First-principles data

r2SCAN+rVV10//rev-vdW-DF2 run on the reaction Al(acac)(CH3)* → Al(CH3)* + acac* on Al-terminated θ-CuAl2(001), acac: acetylacetonate (remark: this method puts whole depositions too far uphill; the surface itself rearranges) finished: reaction energy E_rxn, non-interacting separate adsorbates = 0.56 eV
PBEsol ΔSCF on r2SCAN+rVV10 geometries run on bare TiN(111), ending in Ti, surface Ti atom (bonded to 3 N; level with the surface's top heavy atom; one of 12 alike) (remark: its lab check passed, but had no case like this) finished: Ti 2p3/2 CLS relative to the substrate component = -0.82 eV
r2SCAN on r2SCAN+rVV10 geometries run on a free-standing (111) film of 8 cation layers cut from cubic P-43m ZrO2, bare, held to its symmetry (remark: not checked against measurements; keeps its phase only while its symmetry is held) finished: γ_surf (mean of both faces) = 1.16 J/m², energy with respect to the bulk monoclinic (P21/c) phase = 316.7 meV per cation, absolute vacuum-level difference between the two surfaces = 0.08 eV
DFT-HSE06 run on vacant Si site near the interface between a SiO₂ overlayer and Si₀.₇₅Ge₀.₂₅(001) constrained to the in-plane lattice of Si, 0.6 Å from interface 2 on the Si₀.₇₅Ge₀.₂₅ side, at a site with 2 O and 2 Si nearest neighbours (remark: one site in one model; includes a wider rearrangement of the stack; not converged with the cell's size; this method missed its lab check) finished: Hubbard U of the defect level, U_eff, with q = 0 as the middle charge state = 1.66 eV, Hubbard U of the defect level, U_eff, with q = -1 as the middle charge state = -0.85 eV
DFT-r2SCAN run on melt-quenched amorphous InGaZnO₄ (quench rate 270 K/ps), O atom (bonded to 1 Ga and 3 Zn; 3.44 Å from the defect) at interstitial H (charge +1; as a hydroxyl; nearest metals Zn at 2.2 Å, Ga at 2.4 Å, Zn at 2.6 Å, Zn at 2.7 Å and In at 2.7 Å) (remark: such values missed their lab check; a learned potential made the glass) finished: ¹⁷O quadrupole coupling C_Q (eQV_zz/h) = -1.24 MHz, asymmetry parameter η of the electric field gradient tensor = 0.45
LC-ωPBE-D3(BJ)/SMD//B3LYP-D4 run on Si–N bond-breaking reaction of water, assisted by H₃PO₄, with the Si(NH₂)-NH corner unit of a silicon nitride model cage (Si₄(NH)₆, remaining corners bearing H) in aqueous medium, explicit solvation by 3 further H2O, 1 mol dm⁻³ etchant, by an associative mechanism (remark: this method missed its lab check; ωB97M-V's Si-N barriers are far below those from measured etch rates) finished: maximum Gibbs energy rise from the reactants or any minimum to a later transition state at 25 °C = 15.2 kJ/mol, log10 k (Eyring, per bond, k in s⁻¹, 25 °C, 1 M etchant) = 10.1
DFT-HSE06 run on polar orthorhombic Hf₀.₂₅Zr₀.₇₅O₂ (S.G. 29, Pca21), 1.56% O site vacancies, uncompensated, σ = 0, Zr₂₄Hf₈O₆₃ SQS (one configuration), monodomain, direction 1 = longest axis, direction 3 = +P defined from the fluorite structure (remark: not checked against measurements) finished: piezo coefficient d33 = -2.3 pm/V, piezo coefficient d31 = -3.6 pm/V, piezo coefficient d32 = -2.2 pm/V, piezo coefficient d15 = -3.4 pm/V, piezo coefficient d24 = 6.7 pm/V, piezoelectric strain coefficient d33,f of a laterally clamped film, along c = -3.94 pm/V
RPBE run on silicon carbide (SiC) (P6₃mc), 4H structure, (0001)[11̄00] shear strain applied, other strain components free to relax (remark: the same calculation in r2SCAN missed its lab check) finished: ideal shear strength (first maximum of the true stress) = 29.8 GPa
DD-r2SCAN run on low quartz (silicon dioxide), hafnium replacing silicon, most stable geometry for each charge state (remark: not checked against measurements) finished: lowest principal value of the force dipole tensor at defect charge q = 0 (positive when it dilates the crystal) = 0.0 eV, median of the three elastic dipole tensor eigenvalues for the defect with charge 0 (positive when the crystal tends to expand) = 5.1 eV, elastic dipole tensor, max. principal value (q = 0, > 0 for expansion) = 10.3 eV
r2SCAN+rVV10 run on lone tungsten atom on a free-standing one-layer 1H-WSe₂ membrane with a top-side Se vacancy dimer (remark: not checked against measurements; from below, a trap on the path costs more to leave; leaving the opening costs more) finished: permeation barrier through the sheet from the upper side, relative to the adsorption site where the atom lands = 1.69 eV, Eb(bottom→top) through the sheet, referenced to the landing site = 0.06 eV
LAK + Boltzmann transport with a constant mean free path run on CaSn3 (Pm-3m), r2SCAN structure (remark: the same calculation in r2SCAN missed its lab check; the lattice has imaginary phonons at 295 K in one or more functionals) finished: low-field ordinary Hall constant at 295 K (positive if hole-like) = 2.88 ×10⁻¹⁰ m³/C
optB88-vdW//rev-vdW-DF2 run on the reaction Ir(EtCp)(chd)(g) + 13 (CH3)2NNH2(g) → Ir(s) + 13 CH3NCH2(g) + 13 HCN(g) + 43/2 H2(g), chd: 1,3-cyclohexadiene (remark: this method missed its lab check, putting depositions too far uphill) finished: ΔE_rxn (electronic) = 21.79 eV, ΔG at 200 °C with each gas at 1 bar = -7.94 eV, ΔG at 300 °C with each gas at 1 bar = -12.82 eV, ΔG at 400 °C with each gas at 1 bar = -17.77 eV